Calculated properties

crystal	space group	system	method	result
Fe2Co3	I4/mmm, no. 139	Ir_Co (8-fold site), substitution level 1/15	GGA-PBEsol	lattice constant a 2.811 Å; cell parameter along the c axis 14.04 Å; average distance from the dopant site to its 8 nearest neighbors 2.503 Å; change in average atomic volume 1.831 %
TaCo3	I4/mmm, no. 139	W_Ta, substitution level 1/8	r²SCAN	lattice constant a 3.614 Å; cell parameter along the c axis 7.357 Å; average distance from the dopant site to its 12 nearest neighbors 2.540 Å; change in average atomic volume -0.706 %
Cs3Au2Br	P4/mmm, no. 123	-	HSE06	lattice constant a 4.372 Å; cell parameter along the c axis 13.21 Å; ρ 5.741 g cm⁻³; avg. NN distance r_NN 3.779 Å; shortest interatomic distance 3.770 Å
AgGeSiP3	Cm, no. 8	Fe_Ge, 25% Fe-doped	GGA-PBEsol	lattice constant a 12.59 Å; b 3.668 Å; cell parameter along the c axis 5.592 Å; average distance from the dopant site to its 4 nearest neighbors 2.113 Å; change in average atomic volume -2.833 %